At the DD-PBE0 on HSE06 geometries level, the Vac_O-F_O associate in alpha-quartz germanium(IV) oxide (charge 0, spin 1/2, about C1 symmetry, nucleus: Ge with 2 O at 1.78 to 1.79 Å, 2.77 Å from the atom with the most spin) (remark: this charge is never the stable one; the isotropic part lacks core polarization) shows an a_iso(⁷³Ge) of -495 MHz and an anisotropic ⁷³Ge hyperfine coupling constant b (A∥ = a + 2b) of -13.1 MHz.